First-principles data

## Y2AgCu4Ga3 (P-4m2), neutral Ga-on-Y antisite, 30-atom cell
DFT-PBEsol results
average DOS within approximately ±0.4 eV of the Fermi level: 0.497 states/eV per atom

## tetragonal La4PdZn (#124), indium at the palladium position (In_{Pd}), 1/4 substitution
HISS results
remark: doubtful: it relaxed to a cell whose proportions differ from the given one's by over 8%
average DOS within approximately ±0.4 eV of the Fermi level: 1.147 states/eV per atom

## cubic Rb2NaRuF6 (#225), neutral interstitial fluorine (F_{i}), supercell size: 30 atoms
DFT (LDA) results
average DOS within approximately ±0.4 eV of the Fermi level: 0.375 states/eV per atom
spin polarization near the Fermi level: -60.41 %
total spin magnetic moment of the cell: 2.014 μ_B
largest on-site spin moment: 0.793 μ_B

## trigonal Y6CuBi2 (#157), tin at the bismuth position (Sn_{Bi}), 1/6 substitution
DFT (LDA) results
remark: doubtful: a missing or small moment may come from starting with too little spin, or none
average DOS within approximately ±0.4 eV of the Fermi level: 1.391 states/eV per atom
total spin magnetic moment of the cell: 0.001 μ_B
largest on-site spin moment: 0.000 μ_B